- CuAl<sub>2</sub>PN<sub>4</sub> (I-42m): r2SCAN meta-GGA energy above competing phases -46 meV/atom